First-principles data

HSE06 predicts that α-IrV (Cmmm) (remark: doubtful: it includes the strain energy of another functional's geometry) has a formation energy of -0.72 eV per atom.
LDA predicts that PdAl3 (Pnma) (remark: doubtful: it includes the strain energy of another functional's geometry) has a formation energy of -0.49 eV per atom.
r²SCAN predicts that C3Co6In2MgRu3 (C2/m) (remark: doubtful: it includes the strain energy of another functional's geometry) has a formation energy of 0.02 eV per atom.
r2SCAN+rVV10 gives GeNb2Ni2Si (Pmc21) a formation energy of -0.66 eV per atom.
optPBE-vdW gives Mg2LaZn2Sn2 (R-3m) (remark: doubtful: it includes the strain energy of another functional's geometry) a formation energy of -0.30 eV per atom.
SevenNet-l3i5 (machine-learned potential) gives Ba3La3O9Y (R3) a formation energy of -3.08 eV per atom.
PBEsol gives spinel Cr2CuSe4 a formation energy of -0.45 eV per atom.
HSE06 gives MnNb2Ge (Ama2) (remark: doubtful: a missing or small moment may come from starting with too little spin, or none) a formation energy of 0.18 eV per atom.
vdW-DF3-opt1 gives Ru6Si5Ti (Cmmm) (remark: doubtful: it includes the strain energy of another functional's geometry) a formation energy of -0.69 eV per atom.
BEEF-vdW gives Al4Co6TiW (Pmmm) (remark: doubtful: it includes the strain energy of another functional's geometry) a formation energy of -0.42 eV per atom.
HSE06 gives Mo5Nb4Ti (P4/mmm) (remark: doubtful: it includes the strain energy of another functional's geometry) a formation energy of -0.09 eV per atom.
rVV10 gives a nanosheet of HfPtSe2Te2 (Cm) (layer number N = 1) a formation energy of -0.54 eV per atom.
PBEsol gives URe3O12 (Im-3m) a formation energy of -1.93 eV per atom.
N12 predicts that Ag2BiK4Sb (Amm2) has a formation energy of -0.23 eV per atom.
SevenNet-l3i5 (machine-learned potential) gives Ni2PtSi3 (R3m) a formation energy of -0.44 eV per atom.
PBEsol gives Ti2ZnAl (P4/mmm) a formation energy of -0.32 eV per atom.
PBEsol predicts that Co4Ir8Mo3Ta (Cm) has a formation energy of -0.32 eV per atom.
r2SCAN+rVV10 gives Te8TiWZr2 (C2/m) a formation energy of -0.67 eV per atom.
HSE06 gives BaCaZnP2 (Cmc21) a formation energy of -1.10 eV per atom.
PET-OMat-S (machine-learned potential) predicts that Ir5MoV4 (P4/mmm) has a formation energy of -0.46 eV per atom.
LDA gives BaBiHMg (P3m1) (remark: doubtful: it includes the strain energy of another functional's geometry) a formation energy of -0.73 eV per atom.
r²SCAN gives As2BIn3Sb2 (Cm) a formation energy of -0.08 eV per atom.
PBEsol+D3(BJ) predicts that Au8Sn (I4/mmm) (remark: doubtful: it includes the strain energy of another functional's geometry) has a formation energy of -0.01 eV per atom.
r²SCAN predicts that CaP (P-62m) has a formation energy of -1.27 eV per atom.
PET-OMat-S (machine-learned potential) predicts that MnRe3Si4Sr4 (I-42m) (remark: not the ground state) has a formation energy of -0.24 eV per atom.
HSE06 gives CdCu2GeS3Se (Cm) (remark: doubtful: it includes the strain energy of another functional's geometry) a formation energy of -0.50 eV per atom.
r2SCAN+D3(BJ) predicts that CdHg2Mg2S4Se (Imm2) (remark: doubtful: it includes the strain energy of another functional's geometry) has a formation energy of -0.83 eV per atom.
r²SCAN predicts that Ca3LaPt2Si2 (Pm) has a formation energy of -0.89 eV per atom.
HSE06 gives Pd3V2 (I4/mmm) (remark: doubtful: it includes the strain energy of another functional's geometry) a formation energy of -0.27 eV per atom.
HSE06 gives Au3In2Sn (P21/m) (remark: doubtful: it includes the strain energy of another functional's geometry) a formation energy of -0.15 eV per atom.
HSE06 predicts that Al4InP3Sb2 (R3m) has a formation energy of -0.42 eV per atom.
optPBE-vdW gives hexagonal GaO3Y (P63cm) a formation energy of -2.97 eV per atom.